1. KNa2Zr5Ni4Cu2Sn6 (P3m1, trigonal): r2SCAN+rVV10 ρ_calc 5.79 g/cc, ΔE vs. competing phases 59 meV atom⁻¹, cohesive energy per atom 4.61 eV per atom, total DOS at the Fermi energy 0.15 per eV per atom
2. Ti3VGa4 (Pmma, orthorhombic): r²SCAN ρ_calc 6.49 g/cc, ΔE vs. competing phases 3 meV atom⁻¹, cohesive energy per atom 4.23 eV per atom, total DOS at the Fermi energy 0.49 per eV per atom
3. Mg13Cd4In2Te18 (Pmm2, orthorhombic): r²SCAN ρ_calc 4.32 g/cc, ΔE vs. competing phases 55 meV atom⁻¹, cohesive energy per atom 2.79 eV per atom
4. Sc3Ni8Pt (R3m, rhombohedral): r²SCAN ρ_calc 8.50 g/cc, ΔE vs. competing phases 3 meV atom⁻¹, cohesive energy per atom 5.07 eV per atom, total DOS at the Fermi energy 0.69 per eV per atom
5. Cs2KGaSb2 (Ibam): r2SCAN+rVV10 ρ_calc 4.26 g/cc, ΔE vs. competing phases 2 meV atom⁻¹, cohesive energy per atom 2.43 eV per atom
6. Nb12BeAl4SiC6 (P-6): r²SCAN ρ_calc 6.47 g/cc, ΔE vs. competing phases 77 meV atom⁻¹, cohesive energy per atom 6.62 eV per atom, total DOS at the Fermi energy 0.39 per eV per atom
7. Te2SO7 (Pmn21): r2SCAN+rVV10 ρ_calc 4.66 g/cc, ΔE vs. competing phases -46 meV atom⁻¹, cohesive energy per atom 4.04 eV per atom [measured: density 4.61 g/cm³ (calculated from X-ray cell)]
8. La2BC (C2/m): r²SCAN ρ_calc 5.25 g/cc, cohesive energy per atom 5.77 eV per atom, total DOS at the Fermi energy 0.75 per eV per atom
9. In2Al5N4 (P3m1, trigonal): r²SCAN ρ_calc 4.52 g/cc, ΔE vs. competing phases 135 meV atom⁻¹, cohesive energy per atom 4.86 eV per atom, total DOS at the Fermi energy 0.14 per eV per atom
10. fcc La (Fm-3m): r²SCAN ρ_calc 6.25 g/cc, ΔE vs. competing phases 12 meV atom⁻¹, cohesive energy per atom 3.92 eV per atom, total DOS at the Fermi energy 1.97 per eV per atom [measured: density 6.15 g/cm³ (fcc, 293 K); La (hexagonal, P63/mmc): cohesive energy 4.47 eV per atom]
11. MgRu4Al7 (C2, monoclinic): r²SCAN ρ_calc 6.10 g/cc, ΔE vs. competing phases 68 meV atom⁻¹, cohesive energy per atom 4.97 eV per atom, total DOS at the Fermi energy 0.29 per eV per atom
12. La2NiSi (P2_1/m, monoclinic): r²SCAN ρ_calc 6.27 g/cc, ΔE vs. competing phases 10 meV atom⁻¹, cohesive energy per atom 4.89 eV per atom, total DOS at the Fermi energy 0.46 per eV per atom
13. HfNbO4 (P2_1, monoclinic): SCAN ρ_calc 8.30 g/cc, total DOS at the Fermi energy 0.02 per eV per atom
14. Li20Al4H7F25 (Cm, monoclinic): r²SCAN ρ_calc 2.30 g/cc, ΔE vs. competing phases 58 meV atom⁻¹, cohesive energy per atom 4.19 eV per atom
15. Zr2Ti2WC5 (C2/m, monoclinic): r²SCAN ρ_calc 7.69 g/cc, ΔE vs. competing phases 92 meV atom⁻¹, cohesive energy per atom 7.43 eV per atom, total DOS at the Fermi energy 0.29 per eV per atom
16. Sc4In2N3 (P-3m1, trigonal): r²SCAN ρ_calc 5.46 g/cc, ΔE vs. competing phases 60 meV atom⁻¹, cohesive energy per atom 5.46 eV per atom, total DOS at the Fermi energy 0.39 per eV per atom